{"formula": "LaPdSb", "sg": "P63/mmc", "xc": "r2SCAN+rVV10", "density [g/cm³]": 8.07, "energy above competing phases [meV/atom]": -95, "cohesive energy [eV/atom]": 5.09, "states at Fermi level [per eV per atom]": 0.18}
{"formula": "Au3CuTi4", "sg": "Pmmn", "xc": "r2SCAN", "density [g/cm³]": 10.84, "energy above competing phases [meV/atom]": 14, "cohesive energy [eV/atom]": 4.50, "states at Fermi level [per eV per atom]": 0.66}
{"formula": "GdIn31O48", "sg": "R-3", "xc": "r2SCAN", "density [g/cm³]": 7.06, "energy above competing phases [meV/atom]": 7, "cohesive energy [eV/atom]": 4.59}
{"formula": "PaSc2CsS4", "sg": "R-3m", "xc": "r2SCAN", "density [g/cm³]": 5.45, "energy above competing phases [meV/atom]": 20, "cohesive energy [eV/atom]": 5.29, "states at Fermi level [per eV per atom]": 0.39}
{"formula": "Nd24C2O35", "sg": "P-1", "xc": "r2SCAN", "density [g/cm³]": 7.07, "energy above competing phases [meV/atom]": 26}
{"formula": "Pt2Br3F5", "sg": "P2/c", "xc": "r2SCAN+rVV10", "density [g/cm³]": 6.61, "energy above competing phases [meV/atom]": 24, "cohesive energy [eV/atom]": 3.13}
{"formula": "Rh3NaGeO8", "sg": "R-3m", "xc": "r2SCAN", "density [g/cm³]": 5.22, "energy above competing phases [meV/atom]": 86, "cohesive energy [eV/atom]": 4.59}
{"formula": "Hg3Ti6N4", "sg": "P63/mmc", "xc": "r2SCAN", "density [g/cm³]": 9.09, "energy above competing phases [meV/atom]": 25, "cohesive energy [eV/atom]": 5.03, "states at Fermi level [per eV per atom]": 0.28}
{"formula": "CuCdScS3", "sg": "R3m", "xc": "r2SCAN", "density [g/cm³]": 4.31, "energy above competing phases [meV/atom]": 57, "cohesive energy [eV/atom]": 4.18}
{"formula": "Os3Th4", "sg": "I-43d", "xc": "r2SCAN", "density [g/cm³]": 14.36, "cohesive energy [eV/atom]": 7.18, "states at Fermi level [per eV per atom]": 0.21}
{"formula": "cubic diamond (C)", "xc": "r2SCAN+rVV10", "density [g/cm³]": 3.54, "cohesive energy [eV/atom]": 7.64, "measured": "density 3513 kg/m³ (diamond, 293 K), cohesive energy 7.43 eV per atom (diamond)"}
{"formula": "Ca2Ir2O7", "sg": "Fd-3m", "xc": "r2SCAN", "density [g/cm³]": 7.24, "energy above competing phases [meV/atom]": -13, "cohesive energy [eV/atom]": 5.28, "states at Fermi level [per eV per atom]": 0.44}